Calculated properties

ordered SnS0.75Te1.25 [Pm, no. 6] was studied in r2SCAN+D3(BJ), where its mean bond length between the Sn site and its 8 nearest neighbours equals 3.088 Å.
Within LAK, TiTaRuCo5 [Pmm2, no. 25] is found to have an atomic volume of 12 Å³ per atom.
ZrVP [Pnma, no. 62] was studied in RPBE, where its N(E) within ~0.4 eV of EF equals 0.515 states/eV per atom.
A 2D form of CrAlBr6 (on the lattice of CrFeBr6) was studied in HSE06 hybrid DFT, where its E_vac − E_CBM equals 4.4 eV.
ZrTi3O8 [Cm] (+4.5% shear strain between [001] and [010]) was studied in DFT (PBE) (remark: doubtful: the cells may differ in a second way, such as a distortion that only some of them made, so their differences needn't come from the stated change), where its theoretical bandgap energy equals 2.3 eV.
MnCo2Ni [P4mm] was studied in PET-OMat-S (machine-learned potential), where its wavenumber of the lowest-lying optical phonon at the Brillouin zone centre (negative if imaginary) equals 145.0 1/cm.
Within DFT-LDA, Ca2H3PO6 [P-62m] (+3.6% uniaxial strain along [0001]) is found to have a strain energy of 4.224 meV per atom and a tension-positive uniaxial stress of 3.819 GPa.
Within LDA (VWN), PtMn [R-3m, no. 166] (remark: not the ground state; doubtful: it includes the strain energy of another functional's geometry) is found to have an energy relative to the P4/mmm phase of 179.6 meV per atom.
cubic PbTiO3 [Pm-3m, no. 221] was studied in PET-OMat-S (machine-learned potential), where its incompressibility equals 170 GPa. When PbTiO3 (P4mm) is measured, the bulk modulus is 81.56 GPa.
Sn2CGe [P-4m2, no. 115] was studied in PET-OMAD-S (machine-learned potential), where its single-crystal elastic constant C44 equals 40.72 GPa.
Within WC, CdSnPAs [R3m, no. 160] (remark: doubtful) is found to have a N(E) within ~0.2 eV of EF of 0.094 states/eV per atom.
A 2D form of SiS2 was studied in DFT (PBEsol), where its conduction-band effective mass equals 0.27 m_0.
Within DFT (PBE), Ta4VC5 [I4/mmm] (+2% uniaxial strain along [100]) is found to have a N(E) within ~0.2 eV of EF of 0.425 states/eV per atom, a strain energy of 6.451 meV per atom and a tension-positive uniaxial stress of 9.574 GPa.
Within DFT (PBEsol), CoNi4Cu5 [P-6m2] (+3% biaxial strain in the (0001) plane) is found to have a near-EF spin polarization of -26.85 % and an avg. in-plane stress (+ = tension) of 10.24 GPa.
Within GW (G0W0 from PBE), SnHfO4 [Cmmm, no. 65] is found to have a theoretical bandgap energy of 3.7 eV.
Within DFT (PBEsol), ScIn3O6 [R3, no. 146] (+2% uniaxial strain along [11-20], other dimensions held) is found to have a theoretical minimum direct band gap of 2.235 eV.